Simulation summary

r²SCAN run on Cd2TeSSe4 (space group C2/m), periodic 2/2 multilayer finished: Te–neighbour distance averaged over the 4 closest atoms = 2.802 Å, S–neighbour distance averaged over the 4 closest atoms = 2.574 Å